Calculations on substitutional Ni on the Co site (next to 4 Si) in Y2Co4Si3P (P4mm, No. 99) (1 in 16) with optPBE-vdW (remark: doubtful) yield a total magnetization of the cell of 2.032 μB.
With HSE06, we obtain for Ca2Ir2In (P4/mbm, No. 127) a computed band gap of 0.00 eV.
With HSE06, we obtain for the (11-20) surface of RbKCd2As2 (P-3m1) (11.3 Å film) a mean nearest-neighbour distance of 2.861 Å, a film thickness (nucleus to nucleus) of 9.671 Å and a minimum interatomic distance of 2.485 Å.
With HLE17, we obtain for Rh3CuAl2 (P4/mmm, No. 123) a D(E) averaged from about 0.4 eV below to about 0.4 eV above EF of 0.451 states/eV per atom.
Calculations on a freestanding sheet of TiSnPt2Se8 (Cm, No. 8) (3 layers) with r2SCAN+D3(BJ) (remark: doubtful: the reference from which the result counts may be unsound) yield an EA of 5.00 eV.
Calculations on Sc6Sb3AsSe2 (010) (C2/m, No. 12) (5.9 Å film) with r2SCAN yield a D(E) averaged from about 0.2 eV below to about 0.2 eV above EF of 0.566 states/eV per atom.
With HSE06, we obtain for a (100)-oriented slab of dinickel silicide (about 8 Å thick, with Pt for the outermost Ni) a work function φ of 5.10 eV.
Calculations on a neutral Al-site vacancy in ordered Al0.5Ga0.5 (R-3m, No. 166) (under -1.5% of biaxial strain in the (0001) plane ({111} on the underlying cubic axes), 32-atom cell, Al-rich) with r2SCAN yield an E_form of -0.30 eV.
With r2SCAN, we obtain for the (010) surface of PdNiAu2Sn6 (P21/c) (12.8 Å film) a mean nearest-neighbour distance of 2.598 Å, a film thickness (nucleus to nucleus) of 12.15 Å and a minimum interatomic distance of 2.439 Å.
Calculations on substitutional P on the Sb site (site 4 of 4) in ordered In0.75Al0.25Sb (R3m, No. 160) (1 in 16) with r2SCAN yield a ΔE_sub of -0.05 eV.
Calculations on Sb substituting for Pd in L12 Pd3Sn (Pm-3m) (1 in 24) with HSE06 (remark: doubtful: it includes the strain energy of another functional's geometry) yield a ΔE_sub of 1.27 eV.
Calculations on TiRh (001) (Cmcm, No. 63) (8.5 Å film) with r2SCAN yield a D(E) averaged from about 0.2 eV below to about 0.2 eV above EF of 0.758 states/eV per atom.
Calculations on the (10-10) surface of Rh2Ga2Ge (P-3m1) (3.6 Å film) with HSE06 yield a D(E) averaged from about 0.2 eV below to about 0.2 eV above EF of 0.535 states/eV per atom.
With r2SCAN, we obtain for Ti4TaNbP2 (Amm2, No. 38) a volume of 15.5 Å³/atom.
With r2SCAN+rVV10, we obtain for a freestanding sheet of SnGeS3 (P2_1/c, No. 14) (1 layer) a mean nearest-neighbour distance of 2.289 Å, a separation of the outermost nuclei along the surface normal of 7.280 Å, a cell parameter a of 6.798 Å and a cell length b of 10.50 Å.
Calculations on substitutional Na on the Ti site in rock-salt titanium mononitride (1 in 27) with HSE06 yield a D(E) averaged from about 0.4 eV below to about 0.4 eV above EF of 0.279 states/eV per atom.
With LDA, we obtain for the (010) surface of CaO2 (C2/c) (5.3 Å film) an EA of 1.71 eV.
With HSEsol, we obtain for In2GaAl4P7 (Imm2) a computed max. energy gap near EF of 1.919 eV and a computed E_LUMO − E_HOMO of 1.919 eV.
Calculations on the (10-11) surface of AgCu8 (R-3) (11.3 Å film) with PBEsol yield a D(E) averaged from about 0.2 eV below to about 0.2 eV above EF of 0.308 states/eV per atom.
Calculations on Sr2GeO4 (I4/mmm) with AM05 (remark: doubtful) yield a directionally averaged hole effective mass (harmonic mean) of 1.331 m0.
Calculations on the (100) surface of HfNb5C4 (C2/m) (19.9 Å film) with PBEsol yield a surface formation energy of 2.40 J m-2.
With HSE06, we obtain for a neutral Pt-site vacancy in Ca2RhPt3 (R-3m, No. 166) (24-atom cell, from the pure elements) (remark: doubtful: it includes the strain energy of another functional's geometry) an E_form of 2.71 eV.
With HSE06, we obtain for neutral interstitial N in YCo3 (C2/m, No. 12) (36-atom cell) a total magnetization of the cell of 38.83 μB and a maximum spin magnetic moment on a single atom of 1.972 μB.
Calculations on a neutral Fr-site vacancy in FrRb3Se2 (P-4m2, No. 115) (24-atom cell) with PBEsol yield a total magnetization of the cell of 0.941 μB and a maximum spin magnetic moment on a single atom of 0.111 μB.